adsorbed SiH2I2 on bare Ru(0001), coverage 0.99 per nm², reacted: split into Si (on Ru), 2 × H (on Ru) and 2 × I (on Ru), 2 Si-H and 2 I-Si bonds opened; vdW-DF2; shortest Si-Ru bond length between adsorbate and surface 2.36 angstrom
SiH2(NMe2)2 adsorbed on bare RuAl(110), coverage 1.00 per nm², intact; r2SCAN+rVV10 (remark: at best metastable, as a reacted form is lower in r2SCAN+rVV10); shortest Si-Ru bond length between adsorbate and surface 2.62 angstrom; shortest N-Ru bond length between adsorbate and surface 2.17 angstrom; largest change in Si–N bond distance upon adsorption 0.191 angstrom; largest change in C–N bond distance upon adsorption 0.018 angstrom
cyclo[C(CH2CH3)(SiH3)CHCHCHCH] on Ru/Si-terminated RuSi(110) in the CsCl structure type; rev-vdW-DF2; minimum adsorbate–surface Si–Ru distance 2.44 angstrom; shortest silicon-silicon bond from adsorbate to surface 2.66 angstrom; minimum adsorbate–surface H–Ru distance 1.69 angstrom; minimum adsorbate–surface C–Ru distance 2.26 angstrom; longest carbon-carbon bond length in the adsorbate 1.57 angstrom; intra-adsorbate C–Si bond length 1.96 angstrom